Simulation summary

DFT-r2SCAN gives Zr3NiC (Cmcm) a Drude plasma frequency calculated with r2SCAN of 2.81 eV, a ρ(300 K) for 8 nm × 8 nm wire from r2SCAN of 47.1 μΩ·cm, a r2SCAN electron-phonon resistivity at 77 K in the Ziman approximation of 6.25 μΩ·cm, a Drude relaxation time at 300 K (r2SCAN) of 13.5 fs, a relative temperature coefficient of the electron-phonon resistivity, d(ln ρ)/dT, at 300 K of 0.383 % per K and a ρ_max/ρ_min over crystal directions in r2SCAN of 2.26.